Simulation summary

compound, space group, functional, bulk modulus B [GPa]
La₁₂Sn₃Al, "P4/mmm, tetragonal", PET-OMat-S (machine-learned potential), 41
CaTl₂I₄, "C2/m, monoclinic", r²SCAN, 11